When an As atom (bonded to 3 H, and to Ti of the surface) of intact adsorbed AsH3 on pristine TiN (100) facet (coverage 0.86 per nm²) is calculated with r²SCAN ΔSCF on r²SCAN+rVV10 geometries (remark: not checked against measurements), the ΔBE(As 3d5/2) vs. As bonded to 3 H in gas-phase AsH3, after adding the work function Φ of the adsorbate-free surface is -2.48 eV, the initial-state component of the As 3d5/2 XPS chemical shift with respect to As coordinated by 3 H in gaseous AsH3, after addition of the adsorbate-free substrate's work function is 0.59 eV and the As 3d5/2 binding-energy shift due to final-state effects, relative to arsenic bonded to 3 hydrogen atoms in gaseous AsH3, after adding the work function of the surface without adsorbates is -3.07 eV.

We ran HSE06 ΔSCF on r²SCAN+rVV10 geometries on a surface As atom (bonded to 2 Ga and As; level with the surface's top heavy atom; one of 4 alike) of GaAs(100)-(2×2), ending in As dimers with one H each (remark: its lab check passed, but had no case like this) and found that its As 3d5/2 relative binding energy (substrate line set to zero) is 0.12 eV.

We ran RPBE ΔSCF on r²SCAN+rVV10 geometries on an As atom (in AsH; bonded to H, and to Si and 2 Ni of the surface) of reacted AsH3 (split into AsH (on Ni and Si) and 2 × H (on Si)) on pristine (010) facet of Pnma NiSi (smallest lattice constant b) (coverage 0.89 per nm²) (remark: not checked against measurements; the thin slab distorts; the surface is metastable, as it has a lower form; other products may be lower) and found that its ΔBE(As 3d5/2) vs. As bonded to 3 H in gas-phase AsH3, after adding the work function Φ of the adsorbate-free surface is -3.38 eV.

When an As atom (bonded to 3 H, and to Ru of the surface) of intact adsorbed AsH3 on pristine RuAl (110) facet (coverage 1.00 per nm²) is calculated with RPBE ΔSCF on r²SCAN+rVV10 geometries (remark: not checked against measurements; at best metastable, as a reacted form is lower), the ΔBE(As 3d5/2) vs. As bonded to 3 H in gas-phase AsH3, after adding the work function Φ of the adsorbate-free surface is -1.93 eV.

When a surface As atom (bonded to 3 In; level with the surface's top heavy atom; one of 6 alike) of pristine InAs (110) facet is calculated with r²SCAN ΔSCF on r²SCAN+rVV10 geometries, the As 3d5/2 relative binding energy (substrate line set to zero) is -0.13 eV, the initial-state contribution to the As 3d5/2 core-level shift relative to the substrate peak is -0.20 eV and the ΔBE_final(As 3d5/2) vs. substrate peak is 0.07 eV.

We ran PBEsol ΔSCF on r²SCAN+rVV10 geometries on an As atom (in AsH2; bonded to 2 H, and to 2 Ta of the surface) of reacted AsH3 (split into AsH2 (on Ta) and H (on Ta)) on distorted, bare (100) slab of cubic TaN (coverage 0.65 per nm²) (remark: not checked against measurements; the thin slab distorts; the surface is metastable, as it has a lower form; the slab is probably too thin, so it may be 0.4 eV off; other products may be lower) and found that its ΔBE(As 3d5/2) vs. As bonded to 3 H in gas-phase AsH3, after adding the work function Φ of the adsorbate-free surface is -3.61 eV.

When an As atom (bonded to 3 H, and to Al of the surface) of intact adsorbed AsH3 on bare alpha-Al2O3 (0001) (coverage 0.73 per nm²) is calculated with HSE06 ΔSCF on r²SCAN+rVV10 geometries (remark: not checked against measurements), the shift in As 3d5/2 core ionisation energy relative to arsenic attached to 3 H in AsH3 gas is 0.59 eV.

We ran r²SCAN ΔSCF on r²SCAN+rVV10 geometries on an As atom (bonded to 3 H, and to Cu of the surface) of intact adsorbed AsH3 on clean Cu(111) (coverage 1.14 per nm²) (remark: not checked against measurements) and found that its ΔBE(As 3d5/2) vs. As bonded to 3 H in gas-phase AsH3, after adding the work function Φ of the adsorbate-free surface is -1.37 eV, its initial-state component of the As 3d5/2 XPS chemical shift with respect to As coordinated by 3 H in gaseous AsH3, after addition of the adsorbate-free substrate's work function is 1.81 eV and its As 3d5/2 binding-energy shift due to final-state effects, relative to arsenic bonded to 3 hydrogen atoms in gaseous AsH3, after adding the work function of the surface without adsorbates is -3.18 eV.

When an As atom (bonded to 3 H, and to Ru of the surface) of intact adsorbed AsH3 on Ru(0001) slab with an ordered (2×2) overlayer of O adatoms in threefold hcp positions (¼ monolayer) (coverage 0.99 per nm²) is calculated with r²SCAN ΔSCF on r²SCAN+rVV10 geometries (remark: not checked against measurements; at best metastable, as a reacted form is lower), the ΔBE(As 3d5/2) vs. As bonded to 3 H in gas-phase AsH3, after adding the work function Φ of the adsorbate-free surface is -1.38 eV, the initial-state component of the As 3d5/2 XPS chemical shift with respect to As coordinated by 3 H in gaseous AsH3, after addition of the adsorbate-free substrate's work function is 1.76 eV and the As 3d5/2 binding-energy shift due to final-state effects, relative to arsenic bonded to 3 hydrogen atoms in gaseous AsH3, after adding the work function of the surface without adsorbates is -3.14 eV.

When an As atom (bonded to 3 C) of gaseous triethylarsine (AsEt3) (isolated molecule) is calculated with HSE06 ΔSCF on r²SCAN+rVV10 geometries (remark: its lab check passed, but lacked some of these elements), the shift in As 3d5/2 core ionisation energy relative to arsenic attached to 3 H in AsH3 gas is -1.67 eV.

When an As atom (bonded to 3 N) of gaseous tris(dimethylamino)arsine (As(NMe2)3) (isolated molecule) is calculated with RPBE ΔSCF on r²SCAN+rVV10 geometries (remark: its lab check passed, but lacked some of these elements), the shift in As 3d5/2 core ionisation energy relative to arsenic attached to 3 H in AsH3 gas is -0.92 eV.

When an As atom (bonded to 3 Rh of the surface) of reacted AsH3 (split into As (on Rh) and 3 × H (on Rh)) on clean Rh(111) (coverage 1.01 per nm²) is calculated with RPBE ΔSCF on r²SCAN+rVV10 geometries (remark: not checked against measurements; other products may be lower), the ΔBE(As 3d5/2) vs. As bonded to 3 H in gas-phase AsH3, after adding the work function Φ of the adsorbate-free surface is -3.35 eV.

We ran RPBE ΔSCF on r²SCAN+rVV10 geometries on an As atom (bonded to 3 Cl) of gaseous arsenic trichloride (AsCl3) (isolated molecule) (remark: its lab check passed, but lacked some of these elements) and found that its shift in As 3d5/2 core ionisation energy relative to arsenic attached to 3 H in AsH3 gas is 2.32 eV.